## Ga5AlAs6 (P31m, #157)
revPBE+D3(BJ) results
remark: doubtful: it includes the strain energy of another functional's geometry
ΔH_mix relative to GaAs (P63mc) and AlAs (P63mc): 1.777 meV atom⁻¹

## ordered Al0.5Ga0.5As (Cm, #8)
PBE+D3(BJ) results
ΔH_mix relative to GaAs (P63mc) and AlAs (P63mc): 2.691 meV atom⁻¹